Relaxed structures from a DFT study of Pt on W's site at the 1/2⟨111⟩ 71° mixed dislocation in W (Im-3m)

They can include metastable forms and reference structures, such as a clean host or a free molecule. Learned potentials proposed many of the starting structures, and made any amorphous part.

The defect in the dipole's cell (PtW608), relaxed in PBEsol with the first 420 atoms held:
609
Lattice="37.532 0 -0.4553 1.2473 31.2353 0.4388 0 0 8.1959" pbc="T T T"
W 36.922 8.81 -0.157
W 33.022 10.916 -0.154
W 36.726 13.341 -0.213
W 33.29 2.059 -0.055
W 29.279 4.149 -0.1
W 21.42 4.219 -0.142
W 37.208 4.397 -0.07
W 25.363 6.362 -0.116
W 33.159 6.452 -0.11
W 17.566 6.561 -0.118
W 29.231 8.595 -0.12
W 21.526 8.669 -0.101
W 25.385 10.83 -0.106
W 17.797 11.057 -0.054
W 29.192 13.066 -0.135
W 21.614 13.177 -0.065
W 37.399 0.061 0.01
W 13.908 8.953 -0.039
W 6.756 9.249 0.12
W 10.371 11.446 0.058
W 6.653 13.708 0.131
W 2.994 11.273 0.212
W 3.523 6.744 0.343
W 3.838 2.419 0.469
W 7.911 0.322 0.568
W 7.907 4.784 0.565
W 15.943 0.062 0.672
W 11.978 2.424 0.666
W 35.546 11.012 0.735
W 35.432 15.554 0.689
W 24.043 4.155 0.781
W 31.907 4.207 0.823
W 16.131 4.413 0.751
W 27.957 6.356 0.797
W 20.171 6.474 0.792
W 35.771 6.537 0.798
W 12.288 6.76 0.789
W 24.091 8.611 0.802
W 31.803 8.641 0.783
W 16.423 8.842 0.838
W 27.934 10.818 0.79
W 20.313 10.959 0.836
W 24.13 13.098 0.822
W 31.718 13.124 0.751
W 35.968 2.169 0.872
W 12.826 11.303 0.92
W 16.62 13.393 0.892
W 16.709 17.959 0.935
W 9.076 9.259 1.008
W 9.16 13.718 0.997
W 12.926 15.843 0.955
W 9.161 18.182 1.005
W 5.337 20.39 1.029
W 12.977 20.359 0.983
W 1.452 22.523 1.033
W 9.16 22.655 1.008
W 13.052 24.835 1.013
W 5.264 24.85 1.003
W 1.271 26.945 0.972
W 9.16 27.111 1.008
W 5.193 29.272 0.968
W 13.122 29.267 1.047
W 5.451 11.428 1.072
W 1.678 13.475 1.123
W 5.385 15.907 1.051
W 1.591 18.018 1.079
W 1.912 8.925 1.174
W 2.36 4.516 1.311
W 6.277 6.861 1.318
W 2.561 0.18 1.399
W 6.558 2.53 1.437
W 37.383 29.07 1.386
W 10.575 0.283 1.526
W 37.806 20.226 1.523
W 37.581 24.701 1.46
W 14.682 2.297 1.61
W 10.719 4.663 1.593
W 34.229 13.221 1.635
W 37.92 15.684 1.569
W 26.66 4.128 1.707
W 18.784 4.309 1.671
W 34.549 4.293 1.742
W 22.768 6.404 1.702
W 30.556 6.389 1.712
W 14.949 6.658 1.708
W 26.66 8.584 1.707
W 18.968 8.748 1.732
W 34.368 8.715 1.682
W 30.483 10.849 1.685
W 22.843 10.88 1.731
W 26.659 13.057 1.709
W 11.452 9.096 1.848
W 15.3 11.17 1.795
W 19.111 13.28 1.779
W 15.421 15.735 1.838
W 7.911 11.514 1.931
W 11.654 13.638 1.864
W 7.902 15.95 1.929
W 11.69 18.141 1.892
W 15.507 20.279 1.878
W 7.886 20.421 1.924
W 4.017 22.598 1.932
W 11.729 22.629 1.912
W 7.863 24.883 1.917
W 3.912 27.032 1.891
W 11.777 27.084 1.933
W 7.839 29.327 1.903
W 4.376 9.074 2.019
W 4.16 13.613 1.998
W 4.102 18.114 1.963
W 15.78 29.173 1.978
W 0.517 11.131 2.072
W 0.861 6.637 2.158
W 35.952 31.177 2.249
W 5.245 0.282 2.342
W 1.129 2.289 2.257
W 5.096 4.655 2.27
W 9.261 2.533 2.429
W 13.256 0.18 2.469
W 17.369 2.176 2.541
W 9.531 6.867 2.54
W 36.726 13.341 2.519
W 32.94 15.429 2.542
W 36.627 17.897 2.471
W 29.279 4.149 2.632
W 21.42 4.219 2.59
W 13.451 4.529 2.555
W 25.363 6.362 2.616
W 33.159 6.452 2.622
W 17.566 6.561 2.614
W 29.231 8.595 2.612
W 21.526 8.669 2.631
W 36.922 8.81 2.575
W 25.385 10.83 2.626
W 33.022 10.916 2.578
W 29.192 13.066 2.597
W 37.399 0.061 2.742
W 33.29 2.059 2.677
W 37.208 4.397 2.662
W 13.908 8.953 2.693
W 17.797 11.057 2.678
W 21.614 13.177 2.667
W 14.137 13.515 2.74
W 17.91 15.619 2.723
W 10.371 11.446 2.79
W 10.42 15.925 2.807
W 14.206 18.062 2.78
W 6.628 18.173 2.849
W 10.435 20.409 2.82
W 6.588 22.644 2.835
W 14.294 22.57 2.815
W 2.66 24.786 2.824
W 10.456 24.877 2.831
W 6.541 27.09 2.815
W 2.529 29.18 2.769
W 10.478 29.326 2.844
W 6.756 9.249 2.852
W 2.994 11.273 2.944
W 6.653 13.708 2.863
W 2.88 15.809 2.904
W 2.798 20.323 2.869
W 14.401 27.02 2.856
W 3.523 6.744 3.075
W 3.838 2.419 3.201
W 7.911 0.322 3.3
W 7.907 4.784 3.297
W 15.943 0.062 3.404
W 11.978 2.424 3.398
W 35.432 15.554 3.421
W 24.043 4.155 3.513
W 16.131 4.413 3.483
W 27.957 6.356 3.529
W 20.171 6.474 3.524
W 35.771 6.537 3.53
W 12.288 6.76 3.521
W 24.091 8.611 3.534
W 31.803 8.641 3.515
W 27.934 10.818 3.522
W 35.546 11.012 3.467
W 31.718 13.124 3.483
W 35.968 2.169 3.604
W 31.907 4.207 3.555
W 16.423 8.842 3.57
W 20.313 10.959 3.568
W 24.13 13.098 3.554
W 16.62 13.393 3.624
W 9.076 9.259 3.741
W 12.826 11.303 3.652
W 9.16 13.718 3.729
W 12.926 15.843 3.687
W 16.709 17.959 3.667
W 9.161 18.182 3.737
W 12.977 20.359 3.715
W 9.16 22.655 3.74
W 13.052 24.835 3.745
W 5.264 24.85 3.735
W 1.271 26.945 3.704
W 9.16 27.111 3.74
W 5.193 29.272 3.7
W 5.451 11.428 3.804
W 5.385 15.907 3.783
W 1.591 18.018 3.811
W 5.337 20.39 3.761
W 1.452 22.523 3.765
W 13.122 29.267 3.779
W 1.912 8.925 3.906
W 1.678 13.475 3.855
W 2.36 4.516 4.043
W 6.277 6.861 4.05
W 2.561 0.18 4.131
W 37.383 29.07 4.118
W 6.558 2.53 4.169
W 37.581 24.701 4.192
W 10.576 0.283 4.258
W 14.682 2.297 4.342
W 10.719 4.663 4.325
W 37.92 15.684 4.301
W 37.806 20.226 4.255
W 26.66 4.128 4.439
W 18.784 4.309 4.403
W 22.768 6.404 4.434
W 30.556 6.389 4.444
W 14.949 6.658 4.44
W 26.66 8.584 4.439
W 34.368 8.715 4.414
W 30.483 10.849 4.417
W 26.659 13.057 4.441
W 34.229 13.221 4.367
W 34.549 4.293 4.474
W 18.968 8.748 4.464
W 22.843 10.88 4.463
W 15.3 11.17 4.526
W 19.111 13.28 4.511
W 11.452 9.096 4.58
W 11.655 13.638 4.596
W 15.421 15.735 4.57
W 11.69 18.141 4.624
W 15.507 20.279 4.61
W 11.729 22.629 4.644
W 7.863 24.883 4.649
W 3.912 27.032 4.623
W 7.839 29.327 4.635
W 7.911 11.514 4.663
W 4.16 13.613 4.73
W 7.902 15.95 4.661
W 4.102 18.114 4.695
W 7.886 20.421 4.656
W 4.017 22.598 4.664
W 11.777 27.084 4.665
W 15.78 29.173 4.71
W 4.376 9.074 4.751
W 0.517 11.131 4.804
W 0.861 6.637 4.89
W 1.129 2.289 4.989
W 5.096 4.655 5.002
W 35.952 31.177 4.981
W 5.245 0.282 5.074
W 13.256 0.18 5.201
W 9.261 2.533 5.161
W 36.627 17.897 5.203
W 17.369 2.176 5.273
W 21.42 4.219 5.322
W 13.451 4.529 5.287
W 25.363 6.362 5.348
W 17.566 6.561 5.346
W 9.53 6.866 5.272
W 29.231 8.595 5.344
W 36.922 8.81 5.307
W 33.022 10.916 5.31
W 29.192 13.066 5.329
W 36.726 13.341 5.251
W 32.94 15.429 5.274
W 33.29 2.059 5.409
W 29.279 4.149 5.364
W 37.207 4.397 5.394
W 33.159 6.452 5.354
W 21.526 8.669 5.363
W 13.908 8.953 5.425
W 25.385 10.83 5.358
W 17.797 11.057 5.41
W 21.614 13.177 5.399
W 37.399 0.061 5.474
W 10.371 11.446 5.522
W 14.137 13.515 5.472
W 17.91 15.619 5.455
W 10.42 15.925 5.539
W 14.206 18.062 5.511
W 14.294 22.57 5.547
W 6.541 27.09 5.547
W 2.529 29.18 5.501
W 6.756 9.249 5.584
W 6.653 13.708 5.595
W 2.88 15.809 5.636
W 6.628 18.173 5.581
W 2.798 20.323 5.601
W 10.435 20.409 5.552
W 6.588 22.644 5.567
W 2.66 24.786 5.556
W 10.456 24.877 5.563
W 14.401 27.02 5.588
W 10.478 29.326 5.576
W 2.994 11.273 5.676
W 3.523 6.744 5.807
W 3.838 2.419 5.933
W 7.911 0.322 6.032
W 7.907 4.784 6.029
W 15.943 0.062 6.136
W 11.978 2.424 6.13
W 24.043 4.155 6.245
W 16.131 4.413 6.215
W 31.803 8.641 6.246
W 35.546 11.012 6.199
W 31.718 13.124 6.215
W 35.432 15.554 6.153
W 35.968 2.169 6.336
W 31.907 4.207 6.287
W 27.957 6.356 6.261
W 20.171 6.474 6.256
W 35.771 6.537 6.262
W 12.288 6.76 6.253
W 24.091 8.611 6.266
W 16.423 8.842 6.302
W 27.934 10.818 6.254
W 20.313 10.959 6.3
W 24.13 13.098 6.286
W 12.826 11.303 6.384
W 16.62 13.393 6.356
W 12.926 15.843 6.419
W 16.709 17.959 6.399
W 12.977 20.359 6.447
W 1.271 26.945 6.436
W 5.193 29.272 6.432
W 9.076 9.26 6.472
W 5.451 11.428 6.536
W 9.16 13.718 6.46
W 5.385 15.907 6.515
W 1.591 18.018 6.543
W 9.161 18.182 6.469
W 5.337 20.39 6.493
W 1.452 22.523 6.497
W 9.16 22.655 6.472
W 13.052 24.835 6.477
W 5.264 24.85 6.467
W 9.16 27.111 6.472
W 13.122 29.267 6.511
W 1.912 8.925 6.638
W 1.678 13.475 6.587
W 2.36 4.516 6.775
W 6.277 6.861 6.782
W 2.561 0.18 6.863
W 6.558 2.53 6.901
W 37.581 24.701 6.924
W 37.383 29.07 6.85
W 10.575 0.283 6.99
W 37.92 15.684 7.033
W 37.806 20.226 6.987
W 14.682 2.297 7.074
W 18.784 4.309 7.135
W 10.719 4.663 7.057
W 34.368 8.715 7.146
W 30.483 10.849 7.149
W 34.229 13.221 7.099
W 26.66 4.128 7.171
W 34.549 4.293 7.206
W 22.768 6.404 7.166
W 30.556 6.389 7.176
W 14.949 6.658 7.172
W 26.66 8.584 7.171
W 18.968 8.748 7.196
W 22.843 10.88 7.195
W 26.659 13.057 7.173
W 19.111 13.28 7.243
W 11.452 9.096 7.312
W 15.3 11.17 7.259
W 11.654 13.638 7.328
W 15.421 15.735 7.302
W 15.507 20.279 7.342
W 7.911 11.514 7.395
W 7.902 15.95 7.393
W 4.102 18.114 7.427
W 11.69 18.141 7.356
W 7.886 20.421 7.388
W 4.017 22.598 7.396
W 11.729 22.629 7.376
W 7.863 24.883 7.381
W 3.912 27.032 7.355
W 11.777 27.084 7.397
W 15.78 29.173 7.442
W 7.839 29.327 7.367
W 4.376 9.074 7.483
W 0.517 11.131 7.536
W 4.16 13.613 7.462
W 0.861 6.637 7.622
W 1.129 2.289 7.721
W 5.096 4.655 7.734
W 35.952 31.177 7.713
W 5.245 0.282 7.806
W 13.256 0.18 7.933
W 9.261 2.532 7.893
W 36.627 17.897 7.935
W 17.369 2.176 8.005
W 13.451 4.529 8.019
W 9.531 6.866 8.004
W 32.94 15.429 8.006
W 14.137 13.515 8.204
W 17.91 15.619 8.187
W 14.206 18.062 8.244
W 2.529 29.18 8.234
W 10.42 15.925 8.271
W 6.628 18.173 8.313
W 2.798 20.323 8.333
W 10.435 20.409 8.284
W 6.588 22.644 8.299
W 14.294 22.57 8.279
W 2.66 24.786 8.288
W 10.456 24.877 8.295
W 14.401 27.02 8.32
W 6.541 27.09 8.279
W 10.478 29.326 8.308
W 2.88 15.809 8.368
W 25.341 1.909 -0.129
W 22.379 26.692 0.161
W 22.573 31.047 0.247
Pt 27.131 24.286 0.31
W 26.568 28.683 0.286
W 30.755 26.594 0.449
W 30.579 30.964 0.373
W 34.698 28.954 0.458
W 35.301 20.107 0.641
W 34.971 24.601 0.556
W 20.044 2.06 0.736
W 31.656 17.633 0.716
W 31.43 22.172 0.685
W 27.979 1.912 0.811
W 27.919 15.293 0.784
W 24.163 17.597 0.847
W 27.894 19.744 0.783
W 20.399 15.5 0.875
W 20.512 20.062 0.919
W 24.339 22.143 0.862
W 16.847 22.491 0.981
W 20.857 24.574 1.011
W 17.037 26.932 1.043
W 25.148 26.478 1.114
W 21.149 28.932 1.105
W 25.25 30.94 1.189
W 29.278 28.712 1.28
W 33.263 31.064 1.316
W 29.679 24.362 1.446
W 33.477 26.731 1.406
W 33.907 22.312 1.536
W 34.139 17.765 1.591
W 30.356 19.828 1.638
W 22.701 1.965 1.666
W 30.628 1.97 1.747
W 30.434 15.336 1.662
W 26.658 17.525 1.714
W 26.71 21.984 1.713
W 22.895 15.393 1.758
W 19.198 17.842 1.821
W 22.987 19.935 1.79
W 19.385 22.393 1.875
W 23.488 24.456 1.928
W 15.649 24.766 1.923
W 19.69 26.824 1.965
W 23.864 28.782 2.046
W 19.883 31.174 2.043
W 27.911 30.909 2.146
W 27.958 26.444 2.154
W 31.994 28.829 2.248
W 36.151 26.843 2.331
W 36.43 22.426 2.415
W 32.346 24.496 2.382
W 32.818 19.971 2.499
W 25.342 1.909 2.603
W 25.402 15.315 2.638
W 29.163 17.54 2.581
W 29.044 22.002 2.606
W 21.679 17.716 2.703
W 25.437 19.785 2.657
W 18.018 20.18 2.767
W 21.887 22.273 2.757
W 18.249 24.679 2.832
W 26.203 24.35 2.898
W 22.375 26.694 2.895
W 18.456 29.062 2.906
W 26.573 28.683 3.014
W 22.574 31.045 2.977
W 30.579 30.962 3.104
W 30.754 26.595 3.185
W 34.699 28.955 3.189
W 34.968 24.601 3.289
W 31.655 17.634 3.447
W 35.301 20.107 3.373
W 31.435 22.176 3.419
W 27.979 1.912 3.542
W 20.045 2.06 3.468
W 27.918 15.293 3.517
W 27.894 19.738 3.515
W 20.399 15.501 3.607
W 24.161 17.596 3.578
W 20.51 20.06 3.648
W 24.34 22.13 3.588
W 16.848 22.491 3.714
W 20.863 24.575 3.742
W 17.037 26.932 3.776
W 21.147 28.935 3.837
W 25.104 26.547 3.863
W 25.247 30.945 3.919
W 29.271 28.706 4.005
W 33.264 31.064 4.047
W 33.477 26.732 4.141
W 29.603 24.378 4.158
W 34.138 17.766 4.323
W 33.907 22.313 4.27
W 22.701 1.965 4.398
W 30.434 15.336 4.395
W 26.66 17.526 4.448
W 30.357 19.826 4.372
W 26.713 21.997 4.436
W 30.627 1.97 4.479
W 22.894 15.393 4.489
W 22.979 19.921 4.522
W 19.197 17.842 4.553
W 19.381 22.395 4.607
W 23.52 24.464 4.671
W 15.649 24.767 4.655
W 19.691 26.822 4.697
W 23.856 28.791 4.784
W 19.883 31.172 4.774
W 27.921 26.444 4.873
W 27.912 30.912 4.878
W 31.996 28.833 4.978
W 36.431 22.427 5.147
W 32.318 24.498 5.11
W 36.15 26.843 5.062
W 32.82 19.971 5.231
W 25.342 1.908 5.334
W 29.161 17.541 5.314
W 29.042 22.009 5.332
W 25.401 15.315 5.37
W 21.679 17.715 5.436
W 25.436 19.793 5.384
W 18.018 20.18 5.5
W 21.886 22.27 5.479
W 18.249 24.678 5.565
W 22.375 26.7 5.627
W 18.456 29.061 5.638
W 26.297 24.357 5.7
W 26.561 28.704 5.741
W 22.573 31.046 5.71
W 30.582 30.966 5.833
W 30.756 26.603 5.912
W 34.698 28.955 5.922
W 34.969 24.602 6.021
W 35.301 20.107 6.105
W 20.044 2.062 6.201
W 27.919 15.292 6.248
W 31.655 17.634 6.179
W 31.428 22.178 6.158
W 27.98 1.914 6.274
W 20.398 15.501 6.339
W 24.163 17.597 6.311
W 27.896 19.748 6.253
W 24.318 22.116 6.317
W 20.508 20.059 6.381
W 16.847 22.491 6.446
W 20.872 24.576 6.475
W 17.036 26.932 6.508
W 25.116 26.533 6.611
W 21.147 28.934 6.57
W 29.285 28.73 6.734
W 25.249 30.945 6.653
W 33.264 31.065 6.78
W 29.6 24.405 6.868
W 33.476 26.728 6.87
W 33.906 22.314 7.001
W 22.701 1.965 7.131
W 30.434 15.337 7.127
W 34.139 17.765 7.054
W 30.36 19.823 7.104
W 30.627 1.969 7.212
W 22.894 15.392 7.222
W 26.657 17.529 7.18
W 26.666 22.016 7.161
W 19.198 17.841 7.285
W 22.978 19.918 7.254
W 19.387 22.393 7.34
W 23.519 24.454 7.39
W 15.648 24.766 7.387
W 19.694 26.823 7.429
W 23.859 28.791 7.517
W 19.883 31.173 7.507
W 27.978 26.558 7.566
W 27.91 30.916 7.612
W 31.995 28.832 7.711
W 32.327 24.496 7.841
W 36.15 26.843 7.795
W 36.431 22.426 7.879
W 29.162 17.542 8.045
W 32.818 19.972 7.964
W 25.401 15.315 8.101
W 25.437 19.799 8.115
W 29.023 22.024 8.059
W 21.68 17.716 8.17
W 18.018 20.18 8.232
W 21.892 22.271 8.216
W 18.251 24.678 8.294
W 18.456 29.061 8.37
